Simulation summary

Compound; Case; Theory; Remark; Result
Al(Me-amd)Cl adsorbed on Al/Cu-terminated θ-CuAl2(101); Me-amd: N,N'-dimethylacetamidinate; rev-vdW-DF2; -; "d_C–C of the adsorbed species 1.49 Å; d_Al–Cl of the adsorbed species 2.14 Å"
Ru(Me-amd)2(CO)2 adsorbed on Ru(10-15) precovered with 5.9 CH3 per nm²; 1.69 nm² cell, Me-amd: N,N'-dimethylacetamidinate; rev-vdW-DF2; "the layer rearranges into a higher form than its reference, and a lower one may exist; the search may have missed a lower arrangement of the layer"; "d_C–C of the adsorbed species 1.51 Å; longest Ru–C bond in the adsorbed species 1.97 Å; longest C–O bond in the adsorbed species 1.25 Å"
CH3NC(CH3)NCH2 adsorbed on the Al/Ru-terminated RuAl(110) surface; -; rev-vdW-DF2; -; d_C–C of the adsorbed species 1.50 Å